Calculated properties

With harmonic transition-state theory on RPBE//rev-vdW-DF2, we obtain for the reaction CHCHCCH2O* → CCHCCH2O* + H* on Ru(10-11) a log10(k_f/s⁻¹) at 200 °C of 6.2, a log10(k_f/s⁻¹) at 300 °C of 7.5, a log10(k_f/s⁻¹) at 400 °C of 8.3 and a 300 °C reverse rate constant per site at unit coverages, log10(k/s⁻¹) of 5.8.
With ωB97M-V//ωB97X-D3(BJ), we obtain for gaseous AlCl2(NC4H8) (name: dichloro(pyrrolidino)aluminium) a weight of Al-centered 3s orbitals in the relaxed anion's excess-electron orbital of 33 %, a weight of Al-centered 3p orbitals in the relaxed anion's excess-electron orbital of 31 %, a weight of Cl-centered 3p orbitals in the relaxed anion's excess-electron orbital of 14 %, a weight of N-centered 2p orbitals in the relaxed anion's excess-electron orbital of 8 %, a proportion of the added electron's orbital lying outside the occupied shells of the free atoms at the optimized anion geometry of 9 % and an rms radius of the added electron's orbital at the anion equilibrium geometry of 2.2 Å.
Calculations on ZrCl4 adsorbed on a full inhibitor layer of (dimethylamino)trimethylsilane (bound by SiMe3(NMe2) → SiC5H14N* + ½ H2; 2.0 per nm²), less one molecule per cell, on clean tungsten (110) surface (1.48 nm² supercell) with r2SCAN+rVV10 (remark: not checked against measurements) yield an energy of molecular adsorption, with negative values meaning bound of -3.92 eV.
With r2SCAN with spin–orbit coupling, we obtain for SrPtAs (No. 194) (at the r2SCAN equilibrium geometry) an average carrier speed at the Fermi level of 7.05 ×10⁵ m/s.
With HSE06 ΔSCF on r2SCAN geometries, we obtain for an In atom (neighbours O at 2.06, 2.09, 2.22, 2.23, 2.26 and 2.26 Å; nearest metal Ga at 3.02 Å; 2.8 Å from the defect) at interstitial H (charge +1; as a hydroxyl; nearest metals Ga at 2.5 Å, Zn at 2.7 Å, Zn at 2.7 Å, In at 2.8 Å and Zn at 2.8 Å) in amorphous InGaZnO₄ generated with a cooling rate of 3 K/ps (remark: not checked against measurements; a learned potential made the glass; without the cell's charged background, about 0.2 eV higher per unit of positive charge) an In 3d core-level binding energy shift relative to the In average in the defect-free film of 0.05 eV.
Calculations on a surface O atom (bonded to H and Si, and to O of the adsorbate; donating an H bond to O; level with the adsorbate-free surface's top heavy atom) beside adsorbed atomic O on (0001) face of SiC (4H polytype) bearing one OH per uppermost Si atom (coverage 1.02 × 10¹⁴ cm⁻²) with r2SCAN on r2SCAN+rVV10 geometries (remark: an idealized termination; at best metastable, as a reacted form is lower; less sure, as electrons probably drifted into a level that the hole pulls down) yield a final-state Bader charge of O, including the core-hole charge of -0.64 e.
Calculations on the reaction Al(C2H5)2* + Ta(CH3)3Cl2* → Al(C2H5)2Cl* + Ta(CH3)3Cl* on Al-terminated Al3Ta(110) with RPBE//rev-vdW-DF2 (remark: this method puts whole depositions too far uphill; an adsorbed state has a lower form, perhaps behind a barrier) yield a reaction energy with each species adsorbed separately of -1.28 eV.
With r2SCAN on HSE06 geometries, we obtain for a substitutional Co dopant (CoSi) in Si (charge -1, spin 1, about Cs symmetry, nucleus: Si with 1 Co at 2.33 Å and 3 Si at 2.34 to 2.37 Å, 2.33 Å from the atom with the most spin) (remark: rough, as it's sensitive to the k-mesh; the isotropic part lacks core polarization) an A_iso(²⁹Si) of 32.9 MHz and a ²⁹Si anisotropic hyperfine parameter b (with A∥ = a + 2b) of 3.95 MHz.
Calculations on oxygen vacancy near the a-HfO₂/a-SiO₂ interface (5.4 Å into the amorphous SiO2 from interface 1, total charge +1, reaction: Si-H-Si → Si-Si + H on a nearby anion) with DFT-r2SCAN (remark: one path at one site in one model; only H's modes are counted; not checked against measurements) yield a change in forward barrier height due to zero-point energy, for hydrogen of -0.090 eV, a ΔZPE of the forward barrier for D of -0.063 eV, a ΔZPE of the reverse barrier with hydrogen of -0.129 eV, a ZPE correction to the reverse activation energy (D) of -0.091 eV, a ΔE_ZPE (reaction, H) of 0.039 eV and a ΔZPE of reaction for D of 0.028 eV.
With DD-r2SCAN, we obtain for Mn on Hf's site in monoclinic HfO2 (P21/c) (net spin 4 μB at charge +1 and 3 μB at charge 0) (remark: the spin is unsure; such values missed their lab check) an energy of the effective phonon mode at charge +1, 1D configuration coordinate for the +1/0 transition of 29 meV, a relaxation energy in charge state 0, from the equilibrium geometry of charge state +1 of 1.28 eV, a HR factor, q = 0, starting at the q = +1 geometry of 35, an energy of the effective phonon mode at charge 0, 1D configuration coordinate for the +1/0 transition of 31 meV and a PL FWHM (0 K, electron capture, initial charge +1) of 0.55 eV.
Calculations on gaseous Si(NEt2)2 (name: bis(diethylamido)silicon) with binary-encounter-Bethe (BEB) theory on Hartree-Fock orbitals with an ωB97M-V threshold (remark: not checked against measurements) yield a maximum total electron ionization cross section σ_max of 28.8 Å² and a peak position of the electron-impact ionization cross section of 74 eV.
Calculations on a vacancy of Hf in HfZrO4 (Pc) (polar orthorhombic phase, Hf and Zr in alternate (001) planes, charge -1, spin 1/2, about C1 symmetry, nucleus: Zr with 7 O at 2.02 to 2.42 Å, 2.42 Å from the atom with the most spin) with r2SCAN on HSE06 geometries (remark: the state is in doubt; the isotropic part is numerically unsure by about 3 MHz; the isotropic part lacks core polarization; in a test radical the isotropic part was over 25% off the all-electron value) yield an isotropic component of the ⁹¹Zr hyperfine tensor of 1.75 MHz.
With PBE0-D3(BJ)//ωB97X-D3(BJ), we obtain for the gas-phase DI channel e⁻ + CHF₂CN → 2e⁻ + CF₂CN⁺ + H (parent molecule: difluoroacetonitrile) a thermodynamic energy threshold E_thr at 0 K of 13.43 eV.
With scalar-relativistic CCSD(T), we obtain for an isolated pair of neutral Cu and Pd atoms (lowest electronic state found, classical scattering by the repulsive part of the potential, by centre-of-mass energy) (remark: not checked against measurements; less sure, as one determinant describes the pair poorly) a diffusion cross section at 100 eV of 4.10 Å².
With LAK on r2SCAN geometries, we obtain for an O atom (neighbours Ga at 1.85 Å (which has 4 O), Zn at 1.92 Å (4 O), In at 2.08 Å (4 O); 3.16 Å from the defect) at an O vacancy holding one H (charge 0; as H on metal; the missing O was bonded to 1 In and 2 Ga; nearest metals Ga at 1.9 Å, In at 1.9 Å, Ga at 2.1 Å, Ga at 3.1 Å and Ga at 3.6 Å) in non-crystalline In–Ga–Zn oxide with [In]:[Ga]:[Zn] = 2:3:1 (remark: not checked against measurements; a learned potential made the glass; this form is never the stable one in HSE06) a ¹⁷O Fermi contact term of -58.1 MHz, a ¹⁷O hyperfine principal value (smallest in magnitude) of -49.6 MHz, a principal value of A(¹⁷O) with the second-largest magnitude of -49.7 MHz and a largest-magnitude principal component of the oxygen-17 hyperfine interaction of -74.9 MHz.
Calculations on the reaction chain-C6* → CCCC* + C2* on Al-terminated θ-CuAl2(001) (chain-C6: a chain of bare carbon atoms) with optB88-vdW//rev-vdW-DF2 (remark: the same calculation in rev-vdW-DF2 missed its lab check; the surface itself rearranges) yield a reaction barrier measured from the adsorbed reactant of 1.46 eV.
Calculations on the dissociation of CH₃CH₂C* into CH₃CHC* and H* on the Si-terminated TiSi(210) surface (lattice parameters b < c < a) with harmonic transition-state theory on rev-vdW-DF2 (remark: this method missed its lab check on barriers) yield a log10(k_f/s⁻¹) at 200 °C of 8.5, a log10(k_f/s⁻¹) at 300 °C of 9.3, a log10(k_f/s⁻¹) at 400 °C of 9.9 and a 300 °C reverse rate constant per site at unit coverages, log10(k/s⁻¹) of 10.2.
With ωB97M-V//ωB97X-D3(BJ), we obtain for the gas-phase dissociation B(SiMe3)Cl2⁻ → BCl2⁻ + SiMe3 (remark: not checked against measurements) an E_diss at 0 K of 3.07 eV.
With DFT-HSE06, we obtain for C_O in free-standing monolayer BiOCl (remark: such sites, shapes and spins missed their lab check) a total magnetic moment (spin only) in charge state +2 of 0.0 μ_B, a d(C–O) to the nearest neighbour at q = +2 of 1.26 Å, a q_Bader(C), charge state +2 of 0.36 e, a total magnetic moment (spin only) in charge state +1 of 1 μ_B, a d(C–O) to the nearest neighbour at q = +1 of 1.30 Å and a q_Bader(C), charge state +1 of -0.02 e.
With DFT-r2SCAN, we obtain for the vacancy–N complex (VO–NO) in cubic Y₂O₃ (charge -1, atom: N with 4 Y at 2.22 to 2.31 Å, part of the defect) (remark: leaves out electrons in basins with no nucleus) a ground-state Bader charge of N of -1.90 e.
Calculations on the intermediate in the aqueous cleavage of the Ge-S bond of Ge(OH)3-SGeH3 (a cluster model of sulfur-passivated germanium) by HF2⁻ (3 further explicit waters, etchant at 1 mol/L, associative path; at this point: adduct) with B3LYP-D4/C-PCM yield a Ge–S_LG distance (LG: leaving group) of 2.238 Å, a Ge–F bond distance (new bond) of 1.942 Å and a new bond–leaving group bond angle of 86 °.
With harmonic transition-state theory on optB88-vdW//rev-vdW-DF2, we obtain for the surface dissociation step CH₃NC(CH₃)NCH* + * → CH₂NC(CH₃)NCH* + H* on Al/Co-terminated CoAl(110) (remark: the same calculation in rev-vdW-DF2 missed its lab check on barriers) a log10(k_f/s⁻¹) at 200 °C of 4.2, a log10(k_f/s⁻¹) at 300 °C of 5.5, a log10(k_f/s⁻¹) at 400 °C of 6.5 and a 300 °C reverse rate constant per site at unit coverages, log10(k/s⁻¹) of 4.7.
With DFT-r2SCAN, we obtain for Sc-doped wurtzite AlN with Sc on 25% of cation sites (biaxially strained (+1%) (0001) film, single Al₃₆Sc₁₂N₄₈ SQS, coherent polarization reversal through the layered hexagonal phase) (remark: the same calculation in r2SCAN+rVV10 missed its lab check; real films switch at far lower fields) an intrinsic coercive field for forward switching, from the steepest slope of the energy path of 23.4 MV/cm and a backward intrinsic coercive field (maximum-slope estimate from the switching path) of 22.8 MV/cm.
Calculations on the Σ51 (551)[1-10] symmetric tilt grain boundary in fluorite NiSi2 with RPBE (remark: not checked against measurements) yield a work of separation per unit area of 1.33 J/m².